Crystal, Space group, System, Functional, Remark, Result
TaNi6Sb, P4/mmm, -, HSE06, without LO-TO splitting, ω_max(Γ) 256 cm^-1
rhombohedral Lu2CCl2, "R-3m, no. 166", P = 1 GPa, B1WC, -, theoretical band gap Eg 1.81 eV
cubic H8N2ClF, "F-43m, no. 216", -, HSE06, -, formation energy per atom -0.75 eV per atom
orthorhombic TaW3Se8, "Pmm2, no. 25", "(010) in-plane biaxial strain of +1.6%, no out-of-plane cell relaxation", r2SCAN+D3(BJ), -, average nearest-neighbor distance ⟨dNN⟩ 2.550 angstrom; minimum first-shell coordination distance d_min of W 2.544 angstrom; distance from W to its farthest first-shell neighbor 2.551 angstrom
ordered SnSe0.5Te0.5, -, "two-dimensional structure, in-plane εxx = εyy = +1%", GW (G0W0 from r2SCAN), -, theoretical Eg (direct) 1.802 eV
cubic HfZr3Co4Pt4In4, "P-43m, no. 215", -, PBEsol+SOC, -, net magnetic moment μ 0.34 μB per atom
monoclinic C3ClN, "P2_1/m, no. 11", P = 3 GPa, HSE06+D3, -, V/N 15.2 A^3/atom
trigonal Mg3Al3Si2TaO14, "P321, no. 150", -, r2SCAN, -, formation energy per atom -3.10 eV per atom